{"formula": "a shorted capacitor of wurtzite Al0.67Sc0.33N (0001) between Pt(111) electrodes", "case": "8 cation planes thick, ordered alloy with zigzag chains of the rarer cation, fcc Pt strained to fit the film, abrupt single-domain model, polarized from bottom to top, with one added H atom in the layer of cation plane 7 from the bottom, one per 55 Å², neutral cell", "xc": "r2SCAN+rVV10", "remark": "not checked against measurements", "nearest-neighbour Sc distance of the extra H after relaxation [Å]": 2.18, "nearest-neighbour N distance of the extra H after relaxation [Å]": 1.03, "nearest-neighbour Al distance of the extra H after relaxation [Å]": 2.10}